Computed values

| Crystal | Space group | Case | Method | Remark | Result |
|---|---|---|---|---|---|
| Ag3Sb | Pmmn, orthorhombic | geometry optimized at the r²SCAN level, axis convention a < c < b | LAK | - | G/A (ballistic) across (001) 0.143 ×10¹⁵ S/m²; G/A (ballistic) across (100) 0.193 ×10¹⁵ S/m²; G/A (ballistic) across (010) 0.153 ×10¹⁵ S/m²; G/A (ballistic) across (110) 0.186 ×10¹⁵ S/m²; G/A (ballistic) across (101) 0.180 ×10¹⁵ S/m²; G/A (ballistic) across (011) 0.155 ×10¹⁵ S/m² |
| atomic F adsorbed on θ-TaN(0001), with a full layer of NH in the places of the next N | - | coverage 1.12 per nm², reacted: HF (with H from the surface, unbound) | r2SCAN+rVV10 | not checked against measurements; an idealized termination; other products may be lower | reaction energy for chemisorption from the gas, with reaction at the surface (negative = exothermic) -3.56 eV |
| monoclinic β-Ga2O3 (C2/m) with 2.5% of the Ga atoms replaced by Ge (9.5×10²⁰ cm⁻³) | - | dopants: neutral and periodic, site neighbors: 4 O, lattice: undoped r2SCAN, site symmetry: m, SOC: off | HSE06 on r2SCAN geometries | not checked against measurements; another form is close in energy, and other methods may prefer it | electron–dopant scattering potential (rms matrix element × cell volume) for states 0.67 Å⁻¹ apart and 1.19 eV from the band edge 87 eV Å³ |
| individual Cu atom on a free-standing 1H-MoSe2 monolayer in which O occupies one Se site of the upper Se plane | - | - | r2SCAN+rVV10 | this method missed its lab check; the path crosses beside the opening | transition-state energy for penetration relative to the free atom 0.17 eV; transition-state energy for passing through the sheet, relative to bulk Cu 4.31 eV; energy relative to an adatom on the pristine sheet at the transition state for passing through 1.79 eV |
| MoO2(CH3)Cl on the (111) surface of molybdenum | - | - | RPBE//rev-vdW-DF2 | the same calculation in rev-vdW-DF2 missed its lab check; some starts fell apart, so it may be short-lived | formation energy with Mo(s), CH4(g), HCl(g), H2O(g) and H2(g) as reference species -3.13 eV |
| β-Ga2O3 | - | Al_Ga defect, tetrahedrally coordinated Ga site, neutral charge state, defect density 1×10^20 cm^-3, orientational average | PBEsol (partly with r2SCAN force constants) + T-matrix and Boltzmann transport | the same calculation in r2SCAN missed its lab check; probably a little high, from the phonon mesh | reduction in lattice thermal conductivity at room temperature 4.2 %; increase in inverse thermal conductivity at room temperature 2.6 m K/kW |
| CO2 adsorbed on CH3-terminated Si(111), with one CH3 on each top Si atom | - | coverage 0.87 per nm², reacted: C2H3O2 (with CH3 from the surface, on Si) | HSE06-D3//r2SCAN+rVV10 | not checked against measurements; other products may be lower | reaction energy for chemisorption from the gas, with reaction at the surface (negative = exothermic) -0.56 eV |
| diffusion of the Si vacancy along the (211) twin boundary in C11b WSi2 | - | - | r2SCAN | not checked against measurements | migration energy barrier in the [1-20] direction 0.81 eV; migration energy barrier in the [21-5] direction 0.81 eV; lowest activation energy for migration along the boundary minus that in the bulk 0.12 eV; migration barrier in the easiest direction minus the bulk's, plus the segregation energy -0.86 eV |
| tetragonal (P42/nmc) HfO2 with Y on 12.5% of the cation sites and F on 6.25% of the anion sites | - | stress-free, one quasi-random Hf28Y4O60F4 cell | r2SCAN+rVV10 | this method missed its lab check; the tetragonal cell is distorted, and is tetragonal only on average; linear only in small fields | mean strain-clamped static permittivity, electronic plus ionic 34.5; smallest principal component of the clamped static dielectric tensor 20.4; second-largest principal static permittivity at constant strain 33.5; highest principal static relative permittivity at constant strain 49.6 |
| clean RuAl(110) | - | surface Ru atom (bonded to 6 Al and 4 Ru, and to Cl and Mo of the adsorbate; 0.3 Å above the adsorbate-free surface's top heavy atom) beside intact adsorbed MoO2Cl2, θ = 1.00 nm⁻² | r2SCAN on r2SCAN+rVV10 geometries | partly dissociated, with a bond stretched by over 18%; at best metastable, as a reacted form is lower | Bader atomic charge q(Ru) in the electronic ground state -1.35 e; final-state Bader charge of Ru, including the core-hole charge -1.25 e |
| gas-phase dissociative electron attachment e⁻ + TiPhCl3 → TiCl3⁻ + Ph | - | - | ωB97M-V//ωB97X-D3(BJ) | not checked against measurements | reaction threshold energy from thermochemistry at 0 K 0.31 eV |
| reaction Ir(Me-amd)(CO)2* + H* → Ir(CO)2* + HMe-amd* on Ir(111) | - | HMe-amd: N,N'-dimethylacetamidine, Me-amd: N,N'-dimethylacetamidinate | harmonic transition-state theory on optB88-vdW//rev-vdW-DF2 | the same calculation in rev-vdW-DF2 missed its lab check on barriers; DFT didn't follow the whole path | log10 of the forward rate constant in s⁻¹ at 200 °C, per site at unit coverages -2.0; log10 of the forward rate constant in s⁻¹ at 300 °C, per site at unit coverages 0.0; log10 of the forward rate constant in s⁻¹ at 400 °C, per site at unit coverages 1.4; log₁₀(k_−1/s⁻¹), reverse step, per site with θ = 1 for each reacting adsorbate, T = 300 °C 4.0 |
| La4Al5Br2 | Cmmm, orthorhombic | structure optimized with r2SCAN, axes chosen so that b > a > c | r2SCAN + spin-orbit coupling + Boltzmann transport with a constant mean free path | the same calculation in r2SCAN missed its lab check; so anisotropic that a polycrystal's value can lie far from the mean | apparent carrier conc. n_Hall at 295 K (from magnitude of avg. RH) 0.806 ×10²² cm⁻³; μH/λ at 295 K (mean free path λ in nm) 1.58 cm²/(V s) |
| gaseous Pt(MeCp)2 | - | - | PBE0-D3(BJ) | - | dipole moment of the molecule, μ 0.00 D; energy of the highest occupied molecular orbital -4.99 eV; theoretical ε_LUMO − ε_HOMO 3.54 eV; zero-point vibrational energy 583.2 kJ/mol; S°_298 476 J/(mol K); harmonic ν̃ of the most intense IR band 3036 cm^-1 |
| the reaction Ru(Me-amd)2(CO)* → Ru(Me-amd)(CO)* + Me-amd* on Ru/Si-terminated CsCl-type RuSi(110) | - | Me-amd: N,N'-dimethylacetamidinate | RPBE//rev-vdW-DF2 | this method puts whole depositions too far uphill | reaction energy with each species adsorbed separately -0.59 eV |
| amorphous Ga-Zn mixed oxide with a molar Ga-to-Zn ratio of 5:1 | - | Zn atom (neighbours O at 1.86, 1.94 and 1.95 Å; nearest metal Ga at 3.13 Å; 2.93 Å from the defect) at interstitial H (charge +1; as a hydroxyl; nearest metals Ga at 2.5 Å, Ga at 2.5 Å, Zn at 2.6 Å, Zn at 2.9 Å and Ga at 3.1 Å) | r2SCAN | not checked against measurements; a learned potential made the glass; without the cell's charged background, about 0.2 eV higher per unit of positive charge; with the core hole its sign may differ | initial-state ΔBE(Zn 1s) vs. the Zn mean in the defect-free film 1.02 eV; initial-state Zn 1s core-level shift (CLS) from the same atom's binding energy in the pristine structure 0.86 eV |
| H-free a-SiO_xC_y with 9 at.% C (cell composition Si42C10O64) | - | one CO2 molecule, diffusion bottleneck of a single cell, in an Si7O7 ring, centered 2.27 Å from the closest atom of the guest-free glass, closest contact d(C–O) = 2.43 Å | rev-vdW-DF2 on r2SCAN+rVV10 geometries | not checked against measurements; the glass is a bond-switching model; for the intact gas, which may also react with the glass | overall permeation barrier along the optimal minimum-energy path (MEP) through the glass, referenced to the isolated gas species 0.83 eV; diffusion barrier (highest point on the lowest-barrier path through the glass, relative to the lowest-energy site) 1.31 eV |
| P21/c monoclinic phase of Hf0.5Zr0.5O2 with Lu dopants at 12.5% of cation sites and charge-neutralizing O vacancies at 3.12% of sites | - | fully relaxed, single Hf14Zr14Lu4O62 SQS | r2SCAN+rVV10 | - | theoretical density 8.052 g/cm3; effective polar vibrational mode frequency 344 cm^-1 |
| S in place of one Pt atom 1.0 Å below the Si-terminated PtSi(011) surface | - | axes b < a < c, S relaxes off the site | rev-vdW-DF2 | - | z(S) − z(top atoms of clean surface) 1.17 Å; off-center displacement of S 2.21 Å; shortest S–Si distance 2.17 Å; S Bader charge -1.14 e; max. host atom displacement 0.82 Å |
| Si–O bond cleavage by HCl in the low-k organosilicate cluster model Si(OSiH3)2(CH3)-OSiH3 in aqueous solution | - | adduct-free direct pathway, 1 M etchant as a preformed complex, 3 added explicit waters | ωB97M-V/SMD//B3LYP-D4 | this method missed its lab check; the change with temperature is unreliable | free energy of activation ΔG_act (80 °C, max. rise from reactants or any prior minimum) 97.4 kJ/mol; log10 of the pseudo-first-order Eyring rate constant per bond in s⁻¹ at 80 °C and 1 mol/L preassociated etchant -1.5 |
| pristine tungsten (110) substrate | - | surface W atom (bonded to 10 W, and to F of the adsorbate; 0.2 Å above the adsorbate-free surface's top heavy atom; one of 2 alike) beside reacted SF6 (split into FS (on W) and 5 × F (on W)), θ = 0.88 nm⁻² | PBEsol ΔSCF on r2SCAN+rVV10 geometries | its lab check passed, but had no case like this; other products may be lower | W 4f7/2 core-level binding energy relative to EF (calibrated against one experimental peak) 31.76 eV; ΔEB(W 4f7/2) relative to the substrate line 0.37 eV |
| thermal ALD of NiSi2 on Si-terminated NiSi2(111) from NiCp(NO), then Si2Cl6, then H2 | - | doses: 10 Pa for 2 s then 100 Pa for 10 s then 100 Pa for 10 s, with 5 s purges | a mean-field microkinetic model on RPBE//rev-vdW-DF2 (worse than guessing on published processes) | this model missed its lab check; growth from the precursor alone may be false; the model has no sink for the precursor's carbon, so any that stays limits growth; some by-products' volatility is assumed; saturation is unsure, as dense layers rebuild the surface; no growth of NiSi2, with solid SiO2 favoured; that may be false, as this functional puts deposition too far uphill; not yet steady | net growth per cycle (GPC) of Ni at 400 °C 0.00 atoms/nm²; net growth per cycle (GPC) of Si at 400 °C 0.00 atoms/nm² |
| gaseous TiF4(C2H4)⁻ | - | doublet, in loosely held pieces, anion of: (ethylene)tetrafluorotitanium | ωB97X-D3(BJ) | - | Hirshfeld charge on Ti 0.48 e; minimum Hirshfeld atomic charge q(F) -0.36 e; maximum Hirshfeld partial charge among the F atoms -0.34 e; Ti Hirshfeld spin population 0.90; lowest Hirshfeld spin population on a single F atom 0.02; maximum Hirshfeld spin population ρs(F) 0.03 |
| oxygen–sulfur neutral-atom pair in isolation | - | lowest-energy state found, zero impact parameter, as a function of c.m. collision energy | scalar-relativistic Hartree-Fock | not checked against measurements | distance of closest approach at 1000 eV 0.3307 Å; distance of closest approach at 3000 eV 0.200 Å |